DFT results

crystal, space group, functional, formation energy per atom [eV atom⁻¹]
BaYZn, P4/mmm, r²SCAN+SOC, -0.1